Computed values

gaseous InMe(Me-amd), name: (N,N'-dimethylacetamidinato)(methyl)indium / ωB97M-V//ωB97X-D3(BJ) / energy change on structural relaxation of the cation after vertical ionization: -1.16 eV / E(anion//anion) − E(anion//neutral): -0.49 eV
gaseous NHtBu, name: tert-butylaminyl radical / ωB97M-V//ωB97X-D3(BJ) (remark: spin-contaminated) / E(cation//rearranged cation) − E(cation//neutral): -4.95 eV
gaseous SiMe2(OSiMe3)2, name: octamethyltrisiloxane / ωB97M-V//ωB97X-D3(BJ) / energy change on structural relaxation of the cation after vertical ionization: -0.82 eV
gaseous LaCl3(NCMe), name: (acetonitrile)trichlorolanthanum / ωB97M-V//ωB97X-D3(BJ) / energy change on structural relaxation of the cation after vertical ionization: -1.17 eV / E(anion//anion) − E(anion//neutral): -0.93 eV
gaseous Y(EtCp)3, name: tris(ethylcyclopentadienyl)yttrium / ωB97M-V//ωB97X-D3(BJ) / energy change on structural relaxation of the cation after vertical ionization: -0.21 eV
gaseous TiMeF, name: fluoro(methyl)titanium / ωB97M-V//ωB97X-D3(BJ) / energy change on structural relaxation of the cation after vertical ionization: -0.21 eV / E(anion//anion) − E(anion//neutral): -0.02 eV
gaseous HfF3(OH), name: trifluoro(hydroxo)hafnium / ωB97M-V//ωB97X-D3(BJ) / energy change on structural relaxation of the cation after vertical ionization: -0.93 eV
gaseous MgHEt, name: ethylhydridomagnesium / ωB97M-V//ωB97X-D3(BJ) / energy change on structural relaxation of the cation after vertical ionization: -0.57 eV